DFT results

When (2,4-dimethylpentadienyl)(ethylcyclopentadienyl)ruthenium adsorbed on a full inhibitor layer of bis(dimethylamino)dimethylsilane (bound by SiMe2(NMe2)2 + H* → SiC4H12N* + C2H7N; 0.7 per nm²) on methylated amorphous SiO₂ as a model for SiOCH, with 2.8 Si–CH₃ nm⁻² and 1.4 OH nm⁻² (1.45 nm² cell) is calculated with ωB97M-V//r2SCAN+rVV10 (remark: not checked against measurements; one patch of a glass that a learned potential made; the slab may have a lower form), the molecular adsorption energy (negative if bound) is -0.85 eV.